1. excess K atom in non-crystalline W4N, inserted into the largest voids, then relaxed, average over sites: r²SCAN (remark: a learned potential made the glass) Q_B(K) at the TS of the lowest-E_a hop 0.54 e, K Bader volume in the transition state for the lowest-barrier migration hop 13.4 Å3, μ(K) at the saddle point, lowest-barrier hop 0 Bohr magnetons, nearest-neighbour distance of K at the saddle point of the lowest-barrier hop 2.42 Å
2. excess K atom in non-crystalline Ni55W45, inserted into the largest voids, then relaxed, average over sites: r²SCAN (remark: a learned potential made the glass) q_Bader(K) at the energy minimum 0.49 e, Bader atomic volume of K in the relaxed resting position 12.6 Å3, local magnetic moment of K in the relaxed position 0 Bohr magnetons, nearest-neighbor distance of K in the relaxed structure 2.49 Å